When tetragonal ordered CuIn₀.₅Ga₀.₅Te₂ in #82 (+2.25% biaxial (110) strain at constant perpendicular cell length) is calculated with MACE-MPA-0 (machine-learned potential) (remark: without LO-TO splitting), the ω_max(Γ) is 167 1/cm. We ran r2SCAN on monoclinic TiRhAu in #15 (remark: without LO-TO splitting) and found that its ω_max(Γ) is 240 1/cm.